Simulation summary

According to DFT (r2SCAN), carbon adsorption system on fcc iridium (110) with one adsorbed atom per cell (125 Å² surface cell) has a mean length of the Ir–C bonds joining the added atoms to the substrate of 2.02 angstrom.